Calculated properties

- orthorhombic Ga$_6$InP$_7$ (No. 44), +2.4% biaxial strain in the (001) plane: DFT (r2SCAN) (remark: without LO-TO splitting) top optical phonon 374 cm⁻¹
- tetragonal ZnMgLi$_2$As$_2$ (No. 115): DFT (LDA) energy of formation -0.6 eV per atom